Computed values

Calculations on N2 adsorbed on Si-terminated HfSi(210) (axes b < c < a) with detailed balance with unit sticking on optB88-vdW//rev-vdW-DF2 (remark: the same calculation in rev-vdW-DF2 missed its lab check on binding energies) yield a log10(k_des/s⁻¹) at 200 °C of 7.5, a log10(k_des/s⁻¹) at 300 °C of 8.7 and a log10(k_des/s⁻¹) at 400 °C of 9.6.
With r2SCAN, we obtain for a Ga atom (bonded to 4 O; 3.69 Å from the defect) at interstitial H (charge +1; as a hydroxyl; nearest metals Zn at 2.3 Å, Zn at 2.6 Å, Zn at 2.6 Å, In at 2.7 Å and In at 2.8 Å) in amorphous phase of In-Ga-Zn-O with 1:1:2 cation stoichiometry (remark: not checked against measurements; a learned potential made the glass; without the cell's charged background, about 0.2 eV higher per unit of positive charge; with the core hole its sign may differ) a Ga 1s binding energy shift in the initial-state approximation, relative to the Ga mean in the pristine film of 0.15 eV and an initial-state chemical shift of the Ga 1s XPS binding energy from the same atom's defect-free value of 0.03 eV.
Calculations on the SiH3⁺ + Zn dissociation channel of gaseous Zn(SiH3)⁺ with ωB97M-V//ωB97X-D3(BJ) (remark: not checked against measurements) yield a D(0 K) of 1.80 eV.
Calculations on an (010)-oriented 180° domain boundary in polar orthorhombic ZrO2, space group Pca2_1 (with the tetragonal pattern reversed and the polar layers in register, which is locally Pbca, strained across the polar axis by 0% along a and +1.5% along b) with r2SCAN+rVV10 (remark: not checked against measurements) yield a domain wall energy of -7.2 mJ/m², a barrier for the whole domain wall to move one step, with oxygen crossing the cation plane of 200.2 mJ/m², a field that removes the barrier for the whole wall to move at 0 K (with oxygen crossing the cation plane) of 12 MV/cm, a change in polarisation across the wall, with O crossing the cation plane of 134.4 μC cm⁻² and a domain-wall expansion (wall-normal) of -3 pm.
With a mean-field microkinetic model on optB88-vdW//rev-vdW-DF2 (worse than guessing on published processes), we obtain for thermal ALD of Ru on Ru(0001) from Ru(chd)(CO)3, then chd (doses: 10 Pa for 2 s then 100 Pa for 10 s, with 5 s purges, chd: 1,3-cyclohexadiene) (remark: this model missed its lab check; the model has no sink for the precursor's carbon, so any that stays limits growth; no growth of Ru, with solid C favoured; that may be false, as this functional puts deposition too far uphill; a gap in growth may be false, as a full layer can jam in the model) a net Ru growth per cycle at 400 °C of 0.00 atoms/nm².
Calculations on wurtzite-type AlN with indium substituted on 16.7% of the cation sites ((0001) film at -2% biaxial strain, one quasi-random Al40In8N48 cell) with r2SCAN+rVV10 yield an Al effective coordination number of 4.0, a mean bond distance of Al to its bonded neighbours of 1.881 Å, an In effective coordination number of 4.0, a mean bond distance of In to its bonded neighbours of 2.096 Å, a N effective coordination number of 3.8 and a mean bond distance of N to its bonded neighbours of 1.899 Å.
Calculations on a Cl atom (bonded to Mo; one of 3 alike) of intact adsorbed MoOCl4 on hydroxylated (0001) surface of α-Al2O3 with a bridging OH density of 15.3 nm⁻² (coverage 0.73 per nm²) with PBEsol ΔSCF on r2SCAN+rVV10 geometries (remark: its lab check passed, but had no case like this; a bond of the surface opens; less sure, as electrons probably drifted into a level that the hole pulls down; a charge-transfer final state, so the main line may lie higher) yield a Cl 2p3/2 binding energy (referenced to the vacuum level of the adsorbate-free surface, calibrated to one measured line) of 202.65 eV.
Calculations on the reaction Si(nPr)(OMe)3 → Si(nPr)(OMe)2* + OMe* (opening one of the surface's Si-Si bonds; Si(nPr)(OMe)3 = trimethoxy(propyl)silane) on silicon (100) surface, 2×1 dimer reconstruction, with one hydrogen atom on each dimer atom (1.18 nm² cell) with r2SCAN+rVV10 (remark: this method missed its lab check on barriers) yield an activation barrier from the adsorbed state of 1.66 eV and an ETS − E(separated reactants) of 1.18 eV.
With PBEsol, we obtain for Al-terminated theta-CuAl2(110) joined to Al2-terminated theta-CuAl2(110) through 8.2 × 10¹⁴ atoms cm⁻² of boron (listed from the bottom up, close-packed rows parallel) (remark: the same calculation in r2SCAN missed its lab check; an idealized interface; the parted faces rebuild; a lower structure may exist) a separation energy per unit area at the weakest plane of 2.49 J m-2.
Calculations on the gas-phase reaction ZnH(vinyl) → ZnH + vinyl with ωB97M(2)//PBE0-D3(BJ) (remark: not checked against measurements) yield a bond-breaking enthalpy at 298 K of 345.6 kJ/mol.
With PBE0-D3(BJ)//ωB97X-D3(BJ), we obtain for the gas-phase ion-pair formation e⁻ + AlH(iBu) → AlH⁻ + iBu⁺ (rearranged) + e⁻ (remark: not checked against measurements) an Eth (thermochemical, 0 K) of 8.01 eV.
Calculations on a Si substitutional on Hf in monoclinic HfO2 (charge -1, spin 1/2, about C1 symmetry, nucleus: O with 1 Si at 1.67 Å and 2 Hf at 2.11 to 2.19 Å, 1.67 Å from the atom with the most spin) with r2SCAN on HSE06 geometries (remark: in a test radical the isotropic part was over 25% off the all-electron value) yield an isotropic ¹⁷O HFCC of -64.8 MHz and a uniaxial hyperfine constant b of the oxygen-17 nucleus (A∥ = a + 2b) of -8.46 MHz.
Calculations on the band of the umbrella of CH3 bonded to C (one mode per cell) at the reacting site after the step EtSH → SEt* + H* (EtSH dissociates at a bond to H) on clean (111) surface of copper (0.9 nm² cell) with r2SCAN+rVV10 (remark: not checked against measurements; the product may have lower forms) yield an infrared intensity per cell for polarization perpendicular to the surface of 0.1 km/mol.
Calculations on the elementary reaction SiH3Cl* → SiH2Cl* + H* on the Si-terminated (111) surface of C54-phase TiSi2 at a preadsorbed Ti coverage of 17.6 nm⁻² (1.36 nm² cell) with optB88-vdW//rev-vdW-DF2 (remark: the same calculation in rev-vdW-DF2 missed its lab check on clean surfaces' barriers; the program warned about an electronic state; the path may rise further; only an estimate, as no saddle converged; a reactant or product has no intact minimum; further bonds break past the saddle) yield an apparent activation barrier, referenced to the gas-phase reactant of -0.58 eV.
With scalar-relativistic Hartree-Fock, we obtain for an isolated pair of neutral S and Se atoms (lowest electronic state found, relative to the separate atoms) (remark: not checked against measurements) a pair potential V(r) at r = 0.2 Å of 10208.5 eV, a pair potential V(r) at r = 0.25 Å of 6299.1 eV, a pair potential V(r) at r = 0.3 Å of 4079.0 eV, a pair potential V(r) at r = 0.35 Å of 2777.9 eV, a pair potential V(r) at r = 0.4 Å of 1981.9 eV and a pair potential V(r) at r = 0.45 Å of 1466.8 eV.
With a collision-limit estimate on PBE0-D3(BJ), we obtain for the gas-phase reaction Mo(NtBu)2(OEt)2 → Mo(NtBu)2(OEt) + OEt (remark: not checked against measurements) a log10 of an upper bound on the high-pressure rate constant in s⁻¹ at 200 °C of -19.3, a log10 of an upper bound on the high-pressure rate constant in s⁻¹ at 300 °C of -12.2 and a log10 of an upper bound on the high-pressure rate constant in s⁻¹ at 400 °C of -7.2.
Calculations on an O atom (bonded to 1 In and 2 Ga; 2.43 Å from the defect) at interstitial H (charge -1; as H on metal; nearest metals In at 1.8 Å, In at 2.0 Å, In at 3.0 Å, Ga at 3.0 Å and Zn at 3.2 Å) in amorphous phase of In-Ga-Zn-O with 2:1:2 cation stoichiometry with r2SCAN (remark: not checked against measurements; a learned potential made the glass; usually not the lowest form at this charge; without the cell's charged background, about 0.2 eV higher per unit of positive charge; with the core hole its sign may differ) yield an O 1s binding energy shift in the initial-state approximation, relative to the O mean in the pristine film of 0.06 eV and an initial-state chemical shift of the O 1s XPS binding energy from the same atom's defect-free value of -0.09 eV.
Calculations on a single Mn atom on freestanding graphene containing a 21.8° tilt grain boundary composed of 5-7 rings with rev-vdW-DF2 on r2SCAN+rVV10 geometries (remark: not checked against measurements; assumes that the spin changes freely) yield a through-sheet diffusion barrier from where the atom lands of 4.38 eV.
With r2SCAN, we obtain for a F substitutional on C neighboring antisite C on the Si sublattice in 4H-SiC (4H polytype, charge +3, Cs symmetry, atom: the defect's F, with 3 Si as neighbours) a highest local vibrational mode (LVM) frequency with only this atom allowed to move of 307 cm^-1, a second-highest vibrational wavenumber from the single-atom partial Hessian (all other atoms frozen) of 243 cm^-1 and a single-atom vibrational frequency in the softest direction with all other atoms frozen of 231 cm^-1.
With HISS, we obtain for oxygen vacancy (V_O) in the vicinity of the Si4O5N2/Si(001) interface (1.9 Å into the amorphous Si4O5N2 from interface 1, total charge 0, reaction: Si-Si + H2 → Si-H + H-Si) (remark: one path at one site in one model; not checked against measurements) a ΔE‡ (forward) of 2.00 eV, a reverse barrier of 2.36 eV and a reaction energy ΔEr (EFS − EIS) of -0.36 eV.
Calculations on AlHBr* → AlH* + Br* on Mo(110) with rev-vdW-DF2 (remark: this method puts whole depositions too far uphill; a bond is so stretched that an adsorbate may be little more than its pieces) yield a reaction energy with each species adsorbed separately of -0.39 eV.
Calculations on an O atom (bonded to 2 In and 1 Ga; 2.80 Å from the defect) at interstitial H (charge -1; as H on metal; nearest metals In at 1.9 Å, In at 1.9 Å, In at 2.8 Å, In at 3.0 Å and In at 3.3 Å) in amorphous oxide of In and Ga in the atomic ratio 2:1 with LAK on r2SCAN geometries (remark: such values missed their lab check; a learned potential made the glass; usually not the lowest form at this charge; includes a lasting rearrangement of the glass) yield an electric quadrupole coupling constant C_Q of the O-17 nucleus of 3.28 MHz.
With HSE06 on r2SCAN geometries, we obtain for a Zn atom (neighbours O at 1.95, 1.95, 1.98 and 2.00 Å; nearest metal Zn at 2.93 Å; 4.25 Å from the defect) at an O vacancy (charge +1; the missing O was bonded to 2 Ga and 2 Zn; nearest metals Ga at 1.6 Å, Zn at 1.9 Å, Zn at 2.4 Å, Ga at 2.4 Å and Zn at 3.5 Å) in amorphous InGaZnO4 (remark: not checked against measurements; a learned potential made the glass; the isotropic part lacks core polarization; this form is never the stable one in HSE06) a contact hyperfine coupling to the Zn-67 nucleus of 10.1 MHz, a ⁶⁷Zn hyperfine tensor eigenvalue closest to zero of 9.0 MHz, an intermediate-magnitude principal value of the ⁶⁷Zn hyperfine tensor of 9.4 MHz and a ⁶⁷Zn hyperfine coupling Azz (largest-magnitude principal value) of 11.8 MHz.
With RPBE-D3//r2SCAN+rVV10, we obtain for thiophene adsorbed on amorphous Si2N2O with 1.7 NH2, 3.4 OH and 3.4 NH per nm² (coverage 0.85 per nm², intact) (remark: not checked against measurements; one small patch, and a learned potential made the glass; the surface is metastable, as it has a lower form) a ΔE_ads (negative means binding) of -0.53 eV.
Calculations on an In atom (bonded to 5 O; 2.37 Å from the defect) at an O vacancy holding one H (charge +1; as H on metal; the missing O was bonded to 3 In; nearest metals In at 1.6 Å, In at 2.2 Å, In at 2.4 Å, In at 3.1 Å and In at 3.8 Å) in amorphous In2O3 with HSE06 on r2SCAN geometries (remark: such values missed their lab check, which had only other elements; a learned potential made the glass; includes a lasting rearrangement of the glass) yield a C_Q(¹¹⁵In) of 152 MHz.
Calculations on an ordered monolayer of the thiol C18H38S (R-SH → RS* + H*, R = octadecyl, H* on a surface anion) on bare AlN(10-10) (4.32 molecules per nm², 2 per cell) with BEEF-vdW on rev-vdW-DF2 geometries (remark: not checked against measurements) yield a reaction energy per molecule relative to the uncoated surface and gas-phase molecules (negative = favorable) of -3.89 eV.
With rev-vdW-DF2 on r2SCAN+rVV10 geometries, we obtain for one Xe atom in amorphous Si46N32C26H28 (SiCN:H, [H] = 21 at.%) (at one cell's lowest site, centred 2.35 Å from the nearest atom of the undisturbed glass, closest contact Xe to H 2.47 Å) (remark: not checked against measurements; the glass is a bond-switching model; bonds of the glass change; counted from a lower form of the glass) a gas insertion energy E_ins (w.r.t. the free gas, negative for binding) of -0.17 eV.
With HISS, we obtain for an O vacancy near the interface of Al2O3 on GaN(0001) (1.1 Å into the amorphous Al2O3 from interface 2, the N face, (000-1), of GaN against Al2O3, at a site bonded to 3 Al) (remark: one site in one model; the defect moves or rebonds away from this site; not converged with the cell's size; the same calculation in HSE06 missed its lab check) an effective electron correlation energy, U_eff, of the defect in charge state -1 of 0.36 eV.
With ωB97M(2)//PBE0-D3(BJ), we obtain for the gas-phase reaction Sn(OtBu)4 + H2S → Sn(OtBu)3(SH) + tBuOH (remark: not checked against measurements; the barrier from the reactants' complex may be much higher) an enthalpy of activation at 298 K (one step, relative to separated reactants) of 32.8 kJ/mol.
Calculations on the exchange reaction ZrF4(g) + Al(CH3)2Cl(g) → ZrClF3(g) + Al(CH3)2F(g) with PW6B95-D3(BJ)//ωB97X-D3(BJ) (remark: not checked against measurements) yield a ΔH_rxn at 298 K of -1.9 kJ/mol.
With r2SCAN, we obtain for an interstitial H atom neighboring a C substitutional on Si in beta-Si3N4 (P63/m) (charge -1, atom: C with 1 H at 1.09 Å and 3 N at 1.48 to 1.54 Å, part of the defect) a C Bader charge q (ground state) of 0.92 e.
With r2SCAN+rVV10, we obtain for polar orthorhombic (Pca21) Hf0.5Zr0.5O2 with Zn on 3.12% of the cation sites and compensating vacancies on 1.56% of the O sites ((001) film at 0% biaxial strain, one quasi-random Zr16Hf15ZnO63 cell, single domain, axis 1 the long one and 3 along the polarization as counted from fluorite) (remark: not checked against measurements) an elastic stiffness coefficient c11 (Voigt notation) of 368 GPa, an elastic stiffness coefficient c22 (Voigt notation) of 385 GPa, an elastic stiffness coefficient c33 (Voigt notation) of 385 GPa, an elastic stiffness coefficient c23 (Voigt notation) of 128 GPa, an elastic stiffness coefficient c13 (Voigt notation) of 112 GPa and an elastic stiffness coefficient c12 (Voigt notation) of 142 GPa.